DFT results

Calculations on the gas-phase ion-pair formation e⁻ + NHSiMe3 → SiMe3⁺ + NH⁻ + e⁻ (parent molecule: trimethylsilylaminyl radical) with r²SCAN-D4//ωB97X-D3(BJ) (remark: not checked against measurements) yield a thermochemical threshold energy at 0 K of 9.83 eV. With ωB97X-D3(BJ), we obtain for the gas-phase reaction HfI4 + Si(OH)(NH2)3 → Hf(OSi(NH2)3)I3 + HI (second reactant: a molecular model of a silanol on nitride; surface modeled: silicon nitride) a H-I distance (new bond in the second product) of 1.61 Å and a H-I Mayer bond order (new bond in the second product) of 0.99. With PBEsol ΔSCF on r²SCAN+rVV10 geometries, we obtain for a C atom (in C7H9Ru; bonded to 2 H and 2 C) of the adsorbed product of the step O-H* + Ru(EtCp)2 → O-Ru(EtCp)* + EtCpH on hydroxylated monoclinic HfO2(-111) surface (2.3 terminal OH/nm², 2.3 bridging OH/nm²) (coverage 0.76 per nm²) (remark: its lab check passed, but had no case like this; the product may have lower forms) a core-level C 1s binding energy (from the vacuum level of the adsorbate-free surface, calibrated to one measured line) of 290.25 eV. With ωB97M-V//ωB97X-D3(BJ), we obtain for the gas-phase dissociation MoClI → MoI + Cl (remark: not checked against measurements) a bond dissociation energy at 0 K of 3.84 eV. With r²SCAN+rVV10//rev-vdW-DF2, we obtain for the reaction N2* → 2 N* on Si-terminated hexagonal MoSi2(10-11) (remark: the same calculation in rev-vdW-DF2 missed its lab check; the surface itself rearranges) an activation barrier from the adsorbed reactant of 0.71 eV. With transition-state theory on HSE06-D3(BJ)//r²SCAN+rVV10, we obtain for the reaction O-H* + Hf(NEtMe)4 → O-Hf(NEtMe)3* + HNEtMe (Hf(NEtMe)4 = tetrakis(ethylmethylamido)hafnium) at a full inhibitor layer of trimethoxy(propyl)silane (bound by Si(nPr)(OMe)3 + H* → SiC5H13O2* + CH4O; 2.8 per nm²), less one molecule per cell, on amorphous SiO2 with 4.1 OH/nm² (1.45 nm² cell, gas at 10 Pa) (remark: not checked against measurements; from a constrained structure, not a true saddle; one patch of a glass that a learned potential made; the slab has a lower form; with estimated vibrations) a log10 of the reverse rate constant in s⁻¹ (250 °C) of 6.6 and a log10 of the reaction probability per collision (250 °C) of -4.3. Calculations on Mo in place of one Ir atom 0.6 Å below the Si-terminated IrSi(011) surface (axes b < a < c) with RPBE on rescaled rev-vdW-DF2 geometries (remark: the same calculation in rev-vdW-DF2 missed its lab check on pure metals) yield a substitution energy (Mo taken from solid Mo, Ir returned to solid Ir) of 1.65 eV and a segregation energy (from the like site 3.5 Å deep, negative if this site is favored) of 0.33 eV. Calculations on Hf0.5Zr0.5O2 (Pca2₁) doped with Ge at 6.25% of the cation sublattice ((001) film at -3% biaxial strain, one quasi-random Hf15Zr15Ge2O64 cell, uniform polarization reversal with the polar and spacer layers swapping roles) with DFT (LDA) (remark: not checked against measurements) yield a switching barrier of 50.6 meV per formula unit, an energy of the reversed state relative to the start, with the dopants left in place of 1.7 meV per formula unit and a spontaneous polarization (half the charge switched along c) of 58.8 μC/cm².